Simulation summary

Compound & System & Functional & Remark & Solute-induced increase in specific grain boundary resistance [fΩ m²] & Area-specific resistance [fΩ m²] & R̄ [%] & Landauer conductance per unit area [×10¹⁵ S/m²] \\
\hline
Mg substituting for Al at the Σ3 (111)[1$\bar{1}$0] symmetric tilt grain boundary in CsCl-type RuAl & 1.62 at/nm² of solute & LAK + Landauer transport & the same calculation in r2SCAN missed its lab check on pure metals' clean boundaries; may not be converged & -0.12 & 1.41 & 66.1 & 0.4700 \\
Si at the Σ7 (321)[-111] symmetric tilt grain boundary in fcc Cu & substituting for Cu, 4.18 solute atoms per nm² & r²SCAN + Landauer transport & this method missed its lab check on pure metals' clean boundaries; may not be converged & 0.186 & 0.342 & 28.1 & 0.8212 \\